Calculated properties

1. Bi1 Pt1 S1 (space group P2_13): Boltzmann equation in r²SCAN (remark: without scattering by electrons; metallic, and in good metals electrons carry most of the heat; the lattice part leaves out scattering by electrons, so may be too high) κL,max/κL,min at 300 K (r2SCAN, BTE) 1.00, smallest principal value of the lattice thermal conductivity tensor at 300 K from the Boltzmann transport equation with r²SCAN 2.16 W m⁻¹ K⁻¹, directionally averaged lattice thermal conductivity κL at 300 K from the r2SCAN phonon BTE 2.16 W m⁻¹ K⁻¹
2. Bi1 P4 Y5 (space group R-3m): Boltzmann equation in r²SCAN+rVV10 (remark: without scattering by electrons; metallic, and in good metals electrons carry most of the heat; the lattice part leaves out scattering by electrons, so may be too high) κL,max/κL,min at 300 K (r2SCAN, BTE) 1.71, smallest principal value of the lattice thermal conductivity tensor at 300 K from the Boltzmann transport equation with r²SCAN 5.07 W m⁻¹ K⁻¹, isotropically averaged lattice contribution to the thermal conductivity at 300 K (vdW-corrected r2SCAN) 7.48 W m⁻¹ K⁻¹
3. As6 Re4 Se3 (space group R3m): Boltzmann equation in r²SCAN (remark: without scattering by electrons) κL,max/κL,min at 300 K (r2SCAN, BTE) 1.03, smallest principal value of the lattice thermal conductivity tensor at 300 K from the Boltzmann transport equation with r²SCAN 12.60 W m⁻¹ K⁻¹, orientationally averaged κ_lat at 300 K from r2SCAN 12.73 W m⁻¹ K⁻¹
4. Al1 Cd1 Sb1 Te1 (space group R3m): Boltzmann equation in r²SCAN+rVV10 κL,max/κL,min at 300 K (r2SCAN, BTE) 1.40, smallest principal value of the lattice thermal conductivity tensor at 300 K from the Boltzmann transport equation with r²SCAN 6.47 W m⁻¹ K⁻¹, mean phonon Γ/ω (r2SCAN+vdW, 300 K) 1.0 %, directionally averaged lattice thermal conductivity κL at 300 K from the r2SCAN phonon BTE 8.18 W m⁻¹ K⁻¹